Calculated properties

When a Br atom (bonded to Ti, and to Ti of the surface; Br-Ti 2.52 Å, Br-surface Ti 2.58 Å; one of 2 alike) of intact adsorbed TiBr4 on clean (001)-oriented C54 TiSi2 surface (at a coverage of 0.64/nm²) is calculated with PBEsol ΔSCF on r²SCAN+rVV10 geometries (remark: not checked against measurements; the thin slab distorts; the surface is metastable, as it has a lower form; partly dissociated, with a bond stretched by over 18%), the ΔBE(Br 3d5/2) vs. Br bonded to Ti in TiBr4(g) (adsorbate-free surface work function Φ added) is -2.71 eV.